amorphous ternary oxide containing indium and zinc in a mole ratio of 2 to 1, O atom (bonded to 3 In and 1 Zn; 3.09 Å from the defect) at an O vacancy (charge +2; the missing O was bonded to 3 In; nearest metals In at 1.9 Å, In at 2.2 Å, In at 2.5 Å, In at 3.0 Å and In at 3.2 Å) by LAK on r2SCAN geometries (remark: such values missed their lab check; a learned potential made the glass; the sign means little, as η is near 1) → ¹⁷O C_Q 2.96 MHz
amorphous ternary oxide containing gallium and zinc in a mole ratio of 1 to 1, O atom (bonded to 2 Ga and 1 Zn; 3.19 Å from the defect) at an O vacancy with one H 2.2 Å away (charge -1; as H on metal; the missing O was bonded to 1 Ga and 3 Zn; the metals nearest to the vacant site are Zn at 1.5 Å, Zn at 1.9 Å, Zn at 2.1 Å, Ga at 2.3 Å and Ga at 3.4 Å) by LAK on r2SCAN geometries (remark: such values missed their lab check; a learned potential made the glass; the structure isn't a minimum in HSE06; metals trap two of the electrons) → ¹⁷O C_Q 4.82 MHz
amorphous In-Ga-Zn oxide (In:Ga:Zn = 3:2:1), O atom (bonded to 2 In and 1 Ga; 2.31 Å from the defect) at interstitial H (charge -1; as a hydroxyl; nearest metals Ga at 2.6 Å, Ga at 2.6 Å, In at 2.6 Å, Ga at 2.6 Å and In at 2.7 Å) by HSE06 on r2SCAN geometries (remark: such values missed their lab check; a learned potential made the glass; it may ionize in a larger cell; metals trap two of the electrons, and in HSE06 such forms are almost never as stable as charge +1) → ¹⁷O C_Q 5.14 MHz
amorphous 2:3:1 indium-gallium-zinc oxide, O atom (bonded to 1 In, 2 Ga and 1 Zn at 1.99 to 2.18 Å), non-defective cell, melt-quench realization 7 by LAK on r2SCAN geometries (remark: such values missed their lab check; a learned potential made the glass) → ¹⁷O C_Q 3.36 MHz
amorphous ternary oxide containing indium and gallium in a mole ratio of 2 to 1, O atom (bonded to 3 In and 1 Ga; 3.11 Å from the defect) at interstitial H (charge -1; as H on metal; nearest metals In at 2.0 Å, In at 2.0 Å, Ga at 3.0 Å, Ga at 3.2 Å and In at 3.5 Å) by r2SCAN (remark: such values missed their lab check; a learned potential made the glass; usually not the lowest form at this charge; includes a lasting rearrangement of the glass) → ¹⁷O C_Q 3.00 MHz, EFG asymmetry parameter η 0.55
amorphous Ga-Zn oxide (Ga:Zn = 5:1), O atom (bonded to 3 Ga; 3.93 Å from the defect) at interstitial H (charge +1; as a hydroxyl; nearest metals Ga at 2.4 Å, Ga at 2.4 Å, Ga at 2.8 Å, Zn at 2.9 Å and Ga at 3.0 Å) by LAK on r2SCAN geometries (remark: such values missed their lab check; a learned potential made the glass) → ¹⁷O C_Q 5.75 MHz
amorphous In-Ga-Zn oxide (In:Ga:Zn = 1:4:1), O atom (bonded to 2 Ga and 1 Zn; 2.69 Å from the defect) at an O vacancy (charge 0; the missing O was bonded to 3 Ga; nearest metals Ga at 1.5 Å, Ga at 1.6 Å, Ga at 2.6 Å, Ga at 3.5 Å and Zn at 3.5 Å) by LAK on r2SCAN geometries (remark: such values missed their lab check; a learned potential made the glass; the sign means little, as η is near 1) → ¹⁷O C_Q 4.04 MHz
amorphous ternary oxide containing indium and gallium in a mole ratio of 1 to 5, O atom (bonded to 1 In and 2 Ga; 2.16 Å from the defect) at interstitial H (charge -1; as H on metal; nearest metals Ga at 1.5 Å, Ga at 2.2 Å, Ga at 2.6 Å, Ga at 3.2 Å and Ga at 3.3 Å) by LAK on r2SCAN geometries (remark: such values missed their lab check; a learned potential made the glass; usually not the lowest form at this charge) → ¹⁷O C_Q 5.57 MHz
amorphous ternary oxide containing gallium and zinc in a mole ratio of 1 to 5, O atom (bonded to 4 Zn; 3.26 Å from the defect) at interstitial H (charge -1; as a hydroxyl; nearest metals Zn at 2.5 Å, Zn at 2.5 Å, Zn at 2.8 Å, Zn at 2.9 Å and Ga at 3.0 Å) by LAK on r2SCAN geometries (remark: such values missed their lab check; a learned potential made the glass; metals trap two of the electrons, and in HSE06 such forms are almost never as stable as charge +1; includes a lasting rearrangement of the glass) → ¹⁷O C_Q 2.10 MHz
amorphous In-Ga oxide (In:Ga = 1:2), O atom (bonded to 3 Ga; 3.34 Å from the defect) at interstitial H (charge -1; as a hydroxyl; nearest metals Ga at 2.5 Å, Ga at 2.6 Å, In at 2.9 Å, In at 3.1 Å and Ga at 3.3 Å) by r2SCAN (remark: such values missed their lab check; a learned potential made the glass; it may ionize in a larger cell; metals trap two of the electrons, and in HSE06 such forms are almost never as stable as charge +1) → ¹⁷O C_Q 4.60 MHz, EFG asymmetry parameter η 0.79
amorphous Ga-Zn oxide (Ga:Zn = 2:1), O atom (bonded to 3 Ga; 3.73 Å from the defect) at interstitial H (charge -1; as a hydroxyl; nearest metals Ga at 2.5 Å, Ga at 2.5 Å, Ga at 2.6 Å, Ga at 3.0 Å and Ga at 3.1 Å) by HSE06 on r2SCAN geometries (remark: such values missed their lab check; a learned potential made the glass; metals trap two of the electrons; includes a lasting rearrangement of the glass) → ¹⁷O C_Q 5.59 MHz
low-density amorphous InGaZnO4 (5.53 g/cm³), O atom (bonded to 1 In, 1 Ga and 1 Zn; to 2 In, 1 Ga and 1 Zn without the defect; 3.47 Å from the defect) at an O vacancy holding two H (charge 0; as two H on metals; the missing O was bonded to 3 In and 1 Ga; nearest metals Ga at 1.9 Å, In at 2.3 Å, In at 2.4 Å, In at 2.8 Å and Zn at 3.3 Å) by HSE06 on r2SCAN geometries (remark: such values missed their lab check; a learned potential made the glass; includes a lasting rearrangement of the glass) → ¹⁷O C_Q 3.70 MHz
amorphous ternary oxide containing indium and zinc in a mole ratio of 1 to 3, O atom (bonded to 1 In and 3 Zn; to 1 In and 2 Zn without the defect; 2.68 Å from the defect) at an O vacancy with one H 2.5 Å away (charge -1; as H on metal; the missing O was bonded to 1 In and 3 Zn; the metals nearest to the vacant site are Zn at 1.5 Å, Zn at 1.7 Å, In at 2.1 Å, Zn at 2.1 Å and Zn at 3.1 Å) by r2SCAN (remark: such values missed their lab check; a learned potential made the glass; it may ionize in a larger cell; metals trap two of the electrons, and in HSE06 such forms are almost never as stable as charge +1; the sign means little, as η is near 1) → ¹⁷O C_Q 3.20 MHz, EFG asymmetry parameter η 0.91
amorphous ternary oxide containing indium and zinc in a mole ratio of 1 to 1, O atom (bonded to 1 In and 2 Zn; 3.44 Å from the defect) at an O vacancy (charge 0; the missing O was bonded to 1 In and 3 Zn; nearest metals In at 1.5 Å, Zn at 1.9 Å, Zn at 2.2 Å, Zn at 2.9 Å and Zn at 3.3 Å) by HSE06 on r2SCAN geometries (remark: such values missed their lab check; a learned potential made the glass) → ¹⁷O C_Q 2.67 MHz
amorphous In-Zn oxide (In:Zn = 1:2), O atom (bonded to 4 Zn at 1.92 to 2.20 Å), defect-free, quenched sample 3 by LAK on r2SCAN geometries (remark: such values missed their lab check; a learned potential made the glass) → ¹⁷O C_Q 2.14 MHz
amorphous ternary oxide containing indium and zinc in a mole ratio of 5 to 1, O atom (bonded to 4 In; 2.94 Å from the defect) at an O vacancy holding one H (charge +1; as H on metal; the missing O was bonded to 4 In; nearest metals In at 2.0 Å, In at 2.3 Å, In at 2.5 Å, In at 2.9 Å and Zn at 3.4 Å) by HSE06 on r2SCAN geometries (remark: such values missed their lab check; a learned potential made the glass) → ¹⁷O C_Q 2.40 MHz
amorphous Ga2O3, O atom (bonded to 3 Ga; 2.74 Å from the defect) at an O vacancy holding one H (charge -1; as H on metal; the missing O was bonded to 3 Ga; nearest metals Ga at 2.0 Å, Ga at 2.0 Å, Ga at 2.6 Å, Ga at 2.7 Å and Ga at 3.0 Å) by r2SCAN (remark: such values missed their lab check; a learned potential made the glass; metals trap two of the electrons) → ¹⁷O C_Q 5.46 MHz, EFG asymmetry parameter η 0.38
amorphous 4:1:1 indium-gallium-zinc oxide, O atom (bonded to 2 In, 1 Ga and 1 Zn; 3.44 Å from the defect) at an O vacancy with one H 3.2 Å away (charge -1; as H on metal; the missing O was bonded to 2 In, 1 Ga and 1 Zn; the metals nearest to the vacant site are Ga at 1.5 Å, In at 1.9 Å, In at 2.1 Å, Ga at 3.7 Å and In at 3.8 Å) by r2SCAN (remark: such values missed their lab check; a learned potential made the glass; it may ionize in a larger cell; metals trap two of the electrons, and in HSE06 such forms are almost never as stable as charge +1; includes a lasting rearrangement of the glass) → ¹⁷O C_Q -1.84 MHz, EFG asymmetry parameter η 0.83
amorphous In2O3, O atom (bonded to 4 In; 3.79 Å from the defect) at interstitial H (charge -1; as H on metal; nearest metals In at 2.1 Å, In at 2.2 Å, In at 2.4 Å, In at 2.5 Å and In at 3.2 Å) by LAK on r2SCAN geometries (remark: such values missed their lab check; a learned potential made the glass; usually not the lowest form at this charge; includes a lasting rearrangement of the glass) → ¹⁷O C_Q -2.41 MHz
amorphous 1:2:1 indium-gallium-zinc oxide, O atom (bonded to 2 In and 1 Ga; 3.03 Å from the defect) at interstitial H (charge -1; as H on metal; nearest metals Ga at 1.6 Å, In at 2.1 Å, Zn at 2.9 Å, Zn at 3.4 Å and Zn at 3.4 Å) by r2SCAN (remark: such values missed their lab check; a learned potential made the glass; usually not the lowest form at this charge; includes a lasting rearrangement of the glass) → ¹⁷O C_Q 6.22 MHz, EFG asymmetry parameter η 0.11